First-principles data

[PET-OMat-S (machine-learned potential)] In3GaN4 (space group #156), uniaxial strain ε = +1.6% along [0001]: cell volume per atom = 15.1 Å3/atom
[GGA-PBEsol] SnSi7C8 (space group #160), shear strain of +3.6% between the [0001] and [1-100] directions: computed Eg (direct) = 2.124 eV
[HSE] HfZr3O8 (space group #21): computed Eg (direct) = 5.682 eV
[MACE-MPA-0 (machine-learned potential)] Ru2PtAgAl (space group I4mm), +1.5% uniaxial strain along [110]: cell volume per atom = 14.9 Å3/atom
[GGA-PBEsol] Sc2InBiO6 (space group #8): formation enthalpy = -2.49 eV per atom
[r2SCAN+rVV10] SnPtSe4 (space group P-3m1), +1.5% uniaxial strain along [11-20]: mean density of states in a window of roughly ±0.2 eV centred on EF = 0.127 states/eV per atom
[PBE0@PBE] LiTaO3 (space group C2/c): computed Eg (direct) = 6.861 eV; vs expt.: LiTaO3 (R3c): smallest direct gap = 4.9 eV (298 K)
[GGA-PBE] BaSrCaMgSi2O8 (space group #156), uniaxially strained by +3% along [0001], zero transverse strain: computed Eg (direct) = 4.578 eV
[r²SCAN] Ba2ZrTiSe6 (space group #25) (remark: doubtful): mean density of states in a window of roughly ±0.2 eV centred on EF = 0.060 states/eV per atom
[GFN1-xTB (tight binding)] Ge2Si3 (space group #166), (11-20) plane strained biaxially by +4.5%: cell volume per atom = 24.3 Å3/atom
[HSE03] WMoO6, two-dimensional (2D) nanosheet, isotropic in-plane strain of +1.5% (remark: doubtful): electron affinity = 6.85 eV
[revTPSS] InGaAlAs3 (space group Pmn21) (remark: doubtful: it includes the strain energy of another functional's geometry): energy per atom referenced to the Cm atomic arrangement = 7.304 meV/atom
[GGA-PBEsol] CoAg3 (space group #47): mass density = 10.45 g/cm^3, average nearest-neighbour interatomic distance = 2.718 angstrom, lattice constant a = 2.746 angstrom, b-axis length = 3.880 angstrom, c lattice constant = 5.703 angstrom, average nearest-neighbor distance at the 12-coordinate Ag site = 2.790 angstrom
[GGA-PBEsol] In2CTe (space group R3m), +2% biaxial strain in the (0001) plane: lattice constant a = 4.026 angstrom, c lattice constant = 21.48 angstrom, mass density = 6.101 g/cm^3, average nearest-neighbour interatomic distance = 2.377 angstrom, shortest In nearest-neighbour distance = 2.173 angstrom, distance from indium to the furthest atom in its first coordination sphere = 2.347 angstrom
[rigid-ion Morse (force field)] Zr2GeSiO8 (space group P3), -1.5% uniaxial strain along [11-20]: cell volume per atom = 25.2 Å3/atom
[r²SCAN] Zr4Hf3N7 (space group #12): lattice constant a = 14.05 angstrom, b-axis length = 3.217 angstrom, c lattice constant = 7.909 angstrom, mass density = 10.02 g/cm^3, average nearest-neighbour interatomic distance = 2.248 angstrom, β angle of the conventional unit cell = 112.2 degrees
[PBE+D3(BJ)] WS2 (space group #194), (0001) plane strained biaxially by +2%: static dielectric constant κ = 11.9
[PBE+D3(BJ)] Mo2ReS6 (space group #156): mean density of states in a window of roughly ±0.2 eV centred on EF = 0.385 states/eV per atom, near-EF spin polarization = 19.45 %, highest spin moment of any atom = 0.403 μ_B
[PET-OMat-S (machine-learned potential)] Hf3WO8 (space group #21): Hill-averaged shear modulus GH = 40.76 GPa, VRH Young's modulus = 113.9 GPa, isotropic Poisson ratio (VRH) = 0.397, polycrystalline longitudinal sound velocity = 5.350 km s⁻¹, speed of sound (shear waves, polycrystal) = 2.212 km s⁻¹, ΘD (elastic) = 308.6 K
[LDA+SOC] rock salt HfN: mean density of states in a window of roughly ±0.2 eV centred on EF = 0.299 states/eV per atom, ⟨vF⟩ = 10.78 10⁵ m/s
[LDA] CaPb2PSb (space group P3m1) (remark: doubtful: it includes the strain energy of another functional's geometry): formation enthalpy = -0.42 eV per atom
[GGA-PBEsol] L11 NiCu (space group R-3m), at 2 GPa: cell volume per atom = 10.6 Å3/atom
[SevenNet-l3i5 (machine-learned potential)] CuO2 (space group #63) (remark: doubtful: it includes the strain energy of another functional's geometry): formation enthalpy = -0.02 eV per atom
[GGA-PBE] BaPbZr2O6 (space group #25) (remark: doubtful): hole conductivity effective mass (directional harmonic mean) = 1.803 m₀